Simulation summary

crystal, case, functional, remark, result
Zr on W's site in free-standing monolayer 2H-WSe2, -, dielectric-dependent range-separated hybrid r2SCAN, such values missed their lab check, transition level above valence band (-1/-2) 1.84 eV; transition level below conduction band (-1/-2) 0.74 eV; transition level relative to the vacuum level (-1/-2) -3.93 eV
gas-phase DEA reaction GaCl(NH2)2 + e⁻ → Ga(NH2)2 + Cl⁻, -, PBE0-D3(BJ)//ωB97X-D3(BJ), not checked against measurements, thermochemical threshold energy at 0 K 0.99 eV
wurtzite AlN alloyed with Gd at 16.7% of the cation sites, "(0001) film at -2% biaxial strain, one quasi-random Al40Gd8N48 cell, lowest unconstrained path found for polarization reversal in 48 formula units", LDA, not checked against measurements, switching barrier 74.6 meV per formula unit
gas-phase dissociative ionization e⁻ + TaF5(NCMe) → TaF4(NCMe) + F⁺ + 2 e⁻, NCMe: acetonitrile, B2GP-PLYP-D3(BJ)//ωB97X-D3(BJ), not checked against measurements, thermochemical threshold energy at 0 K 23.65 eV
"Ge(111), with one Cl on each top Ge atom", "etch step Cl2(g) → Cl (near the surface, with no covalent bond to it) + Cl (on its neighbour Ge), with the surface's Ge-Ge parted (the first reaction of Cl2 near the Ge-Ge back bond of (*Ge)3GeCl), 1.25 nm² cell", rev-vdW-DF2//r2SCAN+rVV10, not checked against measurements; its electronic state is in doubt, reaction energy (from the separated reactants to the product) 0.97 eV
O/Pt(111) with 1.2 O atoms nm⁻² adsorbed on the originally clean surface, 0.80 nm² cell, r2SCAN+rVV10, from a provisional projection; r2SCAN+rVV10's magnetism here may be an artefact, mean ICOHP of the intact back bonds to Pt before the modification (surface Pt bonded to 1 O of the added atoms) -1.08 eV; mean ICOHP of the intact back bonds to Pt after the modification (surface Pt bonded to 1 O of the added atoms) -0.93 eV
elementary step cyclo[C(CH3)CH2CH2CH2CHCH]* → cyclo[C(CH3)CH2CH2CHCHCH]* + H* on the Mo(110) surface, -, rev-vdW-DF2, not checked against measurements, reaction energy (each species adsorbed separately) -0.63 eV
isolated Ag⁰–Os⁰ atom pair, "lowest electronic state found, positive if the Os end is positive", scalar-relativistic r2SCAN, -, dipole moment (0.9 Å apart) 0.92 D; dipole moment (1 Å apart) 1.03 D; dipole moment (1.1 Å apart) 1.10 D; dipole moment (1.2 Å apart) 1.36 D; dipole moment (1.3 Å apart) 1.26 D; dipole moment (1.4 Å apart) 0.65 D
reaction CoH(PF3)4(g) + 1/2 AlCl3(g) → Co(s) + 1/2 AlCl(g) + 4 PF3(g) + HCl(g), -, r2SCAN+rVV10//rev-vdW-DF2, "this method missed its lab check, putting depositions too far uphill", electronic reaction energy 4.79 eV; reaction free energy with each gas at 1 bar (200 °C) 1.48 eV; reaction free energy with each gas at 1 bar (300 °C) 0.86 eV; reaction free energy with each gas at 1 bar (400 °C) 0.24 eV
"initially bare bixbyite In2O3(111), after adsorbing 6.8 HF per nm²", 1.78 nm² cell, r2SCAN+rVV10, "a rebuilt layer, which a real surface needn't reach", mean Bader charge before the modification (lifted surface O bonded to 2 H of the added atoms) -1.26 e; mean Bader charge after the modification (lifted surface O bonded to 2 H of the added atoms) -1.22 e; mean length of the intact back bonds to In before the modification (lifted surface O bonded to 2 H of the added atoms) 2.153 Å; mean length of the intact back bonds to In after the modification (lifted surface O bonded to 2 H of the added atoms) 2.235 Å
"amorphous mixed oxide of indium, gallium and zinc in the atomic proportions 1:2:1", "In atom (bonded to 6 O; 4.00 Å from the defect) at interstitial H (charge -1; as a hydroxyl; nearest metals Ga at 2.5 Å, Ga at 2.6 Å, Ga at 2.9 Å, Ga at 3.0 Å and Zn at 3.2 Å)", r2SCAN, "not checked against measurements; a learned potential made the glass; metals trap two of the electrons, and in HSE06 such forms are almost never as stable as charge +1; without the cell's charged background, about 0.2 eV higher per unit of positive charge; with the core hole its sign may differ", initial-state In 1s binding-energy shift (relative to its element's mean in the defect-free film) -0.52 eV; initial-state In 1s binding-energy shift (relative to the same atom without the defect) 0.10 eV
gaseous Sb(iBu)Cl2, -, PBE0-D3(BJ), -, dipole moment 3.45 D; HOMO energy -7.37 eV; theoretical HOMO-LUMO gap 5.85 eV; zero-point energy 325.3 kJ/mol; standard entropy at 298 K 436 J/(mol K); harmonic wavenumber of the strongest infrared band 350 cm-1
wurtzite gallium nitride, "substitutional Ni impurity at the Ga site (Ni_{Ga}), net spin 3 μB at charge 0 and 2 μB at charge -1", DD-r2SCAN, such values missed their lab check, vertical emission energy if radiative (electron capture at charge 0) 1.32 eV; vertical photoionization energy (electron release from charge -1) 2.45 eV; vertical emission energy if radiative (hole capture at charge -1) 1.24 eV; vertical photoionization energy (hole release from charge 0) 2.37 eV
Al(CH3CH(CH2)CH3)Br2 adsorbed on Al-terminated Al3Ta(110), -, rev-vdW-DF2, this method missed its lab check on binding energies, harmonic free energy of adsorption at 10 Pa (200 °C) -0.80 eV; harmonic free energy of adsorption at 10 Pa (300 °C) -0.51 eV; harmonic free energy of adsorption at 10 Pa (400 °C) -0.23 eV
pre-reactive complex for the oxidative addition reaction CoCl2 + HCl → CoHCl3 in the gas phase, quartet, ωB97X-D3(BJ), -, Cl-H distance (bond that the reaction breaks) 1.29 Å; Cl-H Mayer bond order (bond that the reaction breaks) 0.94; Co-Cl distance (bond that the reaction forms) 2.50 Å; Co-Cl Mayer bond order (bond that the reaction forms) 0.34; Co-H distance (bond that the reaction forms) 2.78 Å; Co-H Mayer bond order (bond that the reaction forms) 0.00
"hexafluoroacetylacetone (enol) adsorbed on fluorinated monoclinic HfO2(001), with 7.6 bridging F per nm²", "coverage 0.95 per nm², intact", RPBE-D3//r2SCAN+rVV10, "not checked against measurements; one of several forms of this termination; the surface is metastable, as it has a lower form; at best metastable, as a reacted form is lower in r2SCAN+rVV10", adsorption energy (negative if bound) -0.18 eV